DFT results

MoPd7Rh (space group Fmm2) by optB88-vdW (remark: doubtful: it includes the strain energy of another functional's geometry) => excess enthalpy over a mechanical mixture of I4/mmm MoPd8 and I4/mmm MoRh8 11.24 meV/atom